RPBE on rescaled rev-vdW-DF2 geometries predicts that a single molybdenum solute atom on a substitutional site 2.3 Å below the (111) surface of platinum (remark: the same calculation in rev-vdW-DF2 missed its lab check on pure metals) has a substitution energy (Mo taken from solid Mo, Pt returned to solid Pt) of -1.89 eV and a segregation energy (from the like site 4.6 Å deep, negative if this site is favored) of -0.14 eV.

transition-state theory on ωB97M-V//r²SCAN+rVV10 predicts that the reaction Cl* + H* → HCl(g) (recombinative desorption; both atoms leave one Ge atom) with both atoms from the first of two neighbouring top atoms that aren't dimerised (GeH-Cl and GeH-H) on otherwise H-covered Si(001)-2×1, with its top two layers of Ge (A = 2.36 nm² per surface cell) (remark: r2SCAN+rVV10 missed its lab check on barriers) has a log10 of the rate constant of crossing the barrier in s⁻¹ (400 °C) of -1.8, a log10 of the rate constant of crossing the barrier in s⁻¹ (600 °C) of 1.8, a log10 of the rate constant of crossing the barrier in s⁻¹ (800 °C) of 4.1 and a log10 of the rate constant of crossing the barrier in s⁻¹ (1000 °C) of 5.6.

ωB97M-V/C-PCM//B3LYP-D4 with no outer waters and a literature proton hydration energy predicts that the ionic dissociation of C₅H₁₁NO₂S in liquid H2O yielding C₅H₁₀NO₂S⁻ + H⁺ (ligand, in any protonation state: L-methioninate) (remark: the same calculation in ωB97M-V/SMD missed its lab check) has a pKa at 25 °C of 9.5.

ωB97X-D3(BJ) gives gaseous Nb(NtBu)H3⁺ (doublet, rearranged, cation of: (tert-butylimido)trihydridoniobium) a Hirshfeld charge on the Nb atom of 0.89 e and a Hirshfeld spin population on the Nb atom of 0.93.